According to EAM (force field), Ti2Cu3 (space group P4/nmm, tetragonal) (+3.6% (001) biaxial strain, out-of-plane dimension fixed) (remark: doubtful: it relaxed to a cell whose proportions differ from the given one's by over 8%) has an energy relative to the unstrained cell of 22.93 meV/atom and a mean in-plane stress, positive in tension of 6.552 GPa.
According to PET-OMat-S (machine-learned potential), ZrNi4Sb (space group F-43m, cubic) (+2.4% (001) biaxial strain, out-of-plane dimension fixed) has an energy relative to the unstrained cell of 15.54 meV/atom and a mean in-plane stress, positive in tension of 7.072 GPa.